With TASK, we obtain for the (110) surface of Sr2OTe in Cmcm, no. 63 (12.2 Å film) a CBM depth below vacuum of 0.6 eV.

Calculations on a sheet of Sc2CF2 in P-3m1 (2 layers) with r²SCAN+rVV10 yield a CBM depth below vacuum of 3.9 eV.

Calculations on the (11-20) surface of Li2Ba2PSb in P-6m2 (4.7 Å film) with LDA yield a CBM depth below vacuum of 2.2 eV.

With HISS+SOC, we obtain for the (11-20) surface of Cs2PbF6 in P-3m1, no. 164 (12.8 Å film) a CBM depth below vacuum of 3.7 eV.

Calculations on the (110) surface of Ag2PbBr4 in C2/m, no. 12 (12.7 Å film) with HSE06 yield a CBM depth below vacuum of 3.6 eV.

Calculations on the (100) surface of Cd3Hg2SeTe4 in Imm2 (4.6 Å film) with PBEsol yield a CBM depth below vacuum of 3.8 eV.

With LDA, we obtain for the (11-20) surface of CdZn2Se3 in P3m1, no. 156 (6.1 Å film) a CBM depth below vacuum of 4.3 eV.

With PBEsol, we obtain for the (110) surface of Na2LiCoH6 in Fm-3m, no. 225 (4.9 Å film) a CBM depth below vacuum of 2.0 eV.

Calculations on the (11-20) surface of Ca2MgS3 in P-3m1, no. 164 (9.7 Å film) with MS0 yield a CBM depth below vacuum of 1.9 eV.

With HSE06, we obtain for the (100) surface of CsNa2TaS4 in I-42m, no. 121 (10.8 Å film) a CBM depth below vacuum of 3.0 eV.

With N12-SX, we obtain for the (001) surface of radium telluride in Fm-3m, no. 225 (10.7 Å film) a CBM depth below vacuum of 1.8 eV.

With HSE06, we obtain for the (110) surface of Fr2Ni3S4 in Fmmm (5.1 Å film) a CBM depth below vacuum of 2.7 eV.

With PBEsol, we obtain for a (001) film of Sr5Sn2 (about 8 Å thick, with Pb for the outermost Sn) a CBM depth below vacuum of 3.0 eV.

Calculations on a sheet of Au2BrI with r2SCAN (remark: doubtful) yield a CBM depth below vacuum of 2.8 eV.

With PBEsol, we obtain for the (001) surface of SnZnO2 in P-1, no. 2 (4.4 Å film) a CBM depth below vacuum of 3.2 eV.

With rVV10, we obtain for a sheet of CdI2-type CaI2 in P-3m1 (2 layers) a CBM depth below vacuum of 3.1 eV.

Calculations on the (001) surface of CsAuSe2S in C2/c, no. 15 (10.6 Å film) with HSE06 yield a CBM depth below vacuum of 2.9 eV.

Calculations on a sheet of phosphonium bromide in P4/nmm, no. 129 (2 layers) with HISS yield a CBM depth below vacuum of 3.0 eV.

Calculations on the (001) surface of BiF2Cl in Cmcm, no. 63 (14.3 Å film) with r2SCAN yield a CBM depth below vacuum of 4.3 eV.

With HSE06, we obtain for the (100) surface of trizinc diantimonide in P-1, no. 2 (16.9 Å film) a CBM depth below vacuum of 3.9 eV.

With HSE06, we obtain for the (010) surface of BaN3Cl in P21/m, no. 11 (8.9 Å film) a CBM depth below vacuum of 1.1 eV.

Calculations on the (010) surface of ordered Sc0.5In0.5N in Pmc21, no. 26 (12.2 Å film) with PBEsol yield a CBM depth below vacuum of 4.1 eV.

With r²SCAN+rVV10+SOC, we obtain for the (001) surface of ZrTaN3 in Pnma, no. 62 (12.0 Å film) a CBM depth below vacuum of 4.6 eV.

Calculations on the (11-20) surface of SrGeF6 in R-3m (10.7 Å film) with HSEsol yield a CBM depth below vacuum of 2.9 eV.

With PBEsol, we obtain for the (110) surface of Pb4SnTe5 in I4/mmm, no. 139 (9.6 Å film) a CBM depth below vacuum of 3.8 eV.

Calculations on S on the I site (next to 2 Ca and 1 Sr) in a sheet of Sr2CaI6 (1 in 18) with r2SCAN yield a CBM depth below vacuum of 5.5 eV.

Calculations on the (100) surface of GaAl4PAs4 in Imm2, no. 44 (6.0 Å film) with HSE06 yield a CBM depth below vacuum of 4.9 eV.

With LDA, we obtain for the (11-20) surface of MgPb2S2Se in P-3m1, no. 164 (8.1 Å film) a CBM depth below vacuum of 3.6 eV.

Calculations on the (100) surface of Zn2AlNO2 in Cmc21, no. 36 (14.2 Å film) with TM yield a CBM depth below vacuum of 3.7 eV.

With rVV10, we obtain for a sheet of ZrTeSe4 in C2/m (1 layer) a CBM depth below vacuum of 4.9 eV.

With HSE06, we obtain for a (001) film of Ca2CdO3 (about 10 Å thick ({110} on the underlying cubic axes), with Mg for the outermost Ca) a CBM depth below vacuum of 3.0 eV.

With LDA+SOC, we obtain for a sheet of tungsten ditelluride in P-6m2, no. 187 (1 layer) a CBM depth below vacuum of 4.0 eV.